First-principles data

Ge2Si(110) in Cmc2_1, film thickness: 11.8 Å, termination: H by PBEsol -> excess energy per unit surface area vs. the bulk and free H2 molecules 0.328 J m⁻²
Ge2Sn(110) in Imma, film thickness: 9.9 Å, termination: H by PBEsol -> excess energy per unit surface area vs. the bulk and free H2 molecules 0.376 J m⁻²
GeSi5 in P2/c, (010) surface, 10.9 Å film, hydrogen-capped by r2SCAN (remark: doubtful: the cell's symmetry or starting geometry may have kept it from a lower structure) -> excess energy per unit surface area vs. the bulk and free H2 molecules 0.576 J m⁻²
Ge5Si(100) in P2_1/m, film thickness: 13.8 Å, termination: H by MACE-MPA-0 (machine-learned potential) -> excess energy per unit surface area vs. the bulk and free H2 molecules 0.401 J m⁻²
GeSiSn2(010) in P2_1/m, film thickness: 4.3 Å, termination: H by r2SCAN -> excess energy per unit surface area vs. the bulk and free H2 molecules 0.344 J m⁻²
hexagonal diamond silicon(10-11), film thickness: 13.2 Å, termination: H by r2SCAN -> excess energy per unit surface area vs. the bulk and free H2 molecules 0.321 J m⁻²
SnGe in Pmma, (001) surface, 18.5 Å film, hydrogen-capped by optPBE-vdW (remark: doubtful: it includes the strain energy of another functional's geometry) -> excess energy per unit surface area vs. the bulk and free H2 molecules 0.972 J m⁻²
Ge3Si2Sn(110) in Cmc2_1, film thickness: 7.9 Å, termination: H by r2SCAN -> excess energy per unit surface area vs. the bulk and free H2 molecules 0.223 J m⁻²
SiSn(001) in Pnnm, film thickness: 10.6 Å, termination: H by LAK (remark: doubtful: it includes the strain energy of another functional's geometry) -> excess energy per unit surface area vs. the bulk and free H2 molecules 0.211 J m⁻²
GeSi4(101) in I4_1/amd, film thickness: 11.5 Å, termination: H by MS-B86bl (remark: doubtful: it includes the strain energy of another functional's geometry) -> excess energy per unit surface area vs. the bulk and free H2 molecules 0.127 J m⁻²
Ge5Sn(010) in P2_1/m, film thickness: 8.2 Å, termination: H by r2SCAN+rVV10 (remark: doubtful: it includes the strain energy of another functional's geometry) -> excess energy per unit surface area vs. the bulk and free H2 molecules 0.438 J m⁻²
Ge3SiSn2(100) in I-4m2, film thickness: 4.2 Å, termination: H by r2SCAN -> excess energy per unit surface area vs. the bulk and free H2 molecules 0.326 J m⁻²
Ge (germanium) in P4_2/mnm, (101)-oriented surface, film thickness: 9.7 Å, termination: H by PET-MAD-S 1.6+D3(BJ) (machine-learned potential) -> excess energy per unit surface area vs. the bulk and free H2 molecules 0.370 J m⁻²
Ge2SiSn3(100) in I-4m2, film thickness: 6.5 Å, termination: H by LDA (remark: doubtful: it includes the strain energy of another functional's geometry) -> excess energy per unit surface area vs. the bulk and free H2 molecules 0.220 J m⁻²
SnGe3 in Cmcm, (001) surface, 4.2 Å film, hydrogen-capped by PBEsol -> excess energy per unit surface area vs. the bulk and free H2 molecules 0.343 J m⁻²
GeSi2Sn3(010) in Cm, film thickness: 6.4 Å, termination: H by r2SCAN -> excess energy per unit surface area vs. the bulk and free H2 molecules 0.281 J m⁻²